{"formula": "Ca2Pt3GeSi4", "sg": "P-4m2", "xc": "r2SCAN meta-GGA", "worst-axis resistivity scaling figure of merit ρ_0 × λ [×10⁻¹⁶ Ω m²]": 45.6}
{"formula": "LaPd4Ga2", "sg": "P4_2/mnm", "xc": "r2SCAN meta-GGA", "worst-axis resistivity scaling figure of merit ρ_0 × λ [×10⁻¹⁶ Ω m²]": 25.0}